First-principles data

crystal & method & remark & result \\
\hline
largely disordered PtTi/amorphous HfO2 interface & r2SCAN with HSE06 band edges & a learned potential made the glass; doubtful & φ_Bp 3.988 eV \\
P42/nmc ZrO2(001)/Fm-3m TaC(100) interface & r2SCAN+rVV10 & this method missed its lab check & film k-value (static, out-of-plane) 18.5 \\
W(110) on Ta-ended Ta2B(001) (CuAl2 structure) & r2SCAN+rVV10 & - & interfacial work of separation 5.79 J m-2; work of adhesion (limited to the metal's work of cohesion) 5.79 J m-2; Young–Dupré contact angle 61 °; vertical distance across the interface 2.31 Å \\
AlAs/HgxZn1−xS (x = 0.375) heterostructure, coherently strained to (110)-oriented GaAs & HSE06 with spin–orbit coupling & this method failed a lab check: barrier for electrons & conduction band offset E_c(Hg0.375Zn0.625S) − E_c(AlAs) -0.825 eV \\
AgMg(110)/B-terminated ScB2(11−21) interface & r2SCAN+rVV10 & - & interfacial work of separation 2.74 J m-2; work of adhesion (limited to the metal's work of cohesion) 2.18 J m-2; Young–Dupré contact angle 0 °; vertical distance across the interface 1.60 Å \\
bilayer with SnS on top of ZnPS3 & r2SCAN+rVV10 with HSE06 band edges & - & conduction band offset E_c(SnS) − E_c(ZnPS3) 0.398 eV \\
Pm-3m RbHgF3(100)/Fm-3m NaI(100) heterointerface & r2SCAN+rVV10 with HSE06 band edges & - & valence band offset E_v(RbHgF3) − E_v(NaI) -1.31 eV; conduction band offset E_c(RbHgF3) − E_c(NaI) -3.55 eV \\
SiO2(amorphous)/HfO2(largely crystalline) with a layer of 50% Lu–50% Mo mixed oxide & r2SCAN with HSE06's opening & a learned potential made the glass & calculated slab band gap 3.306 eV \\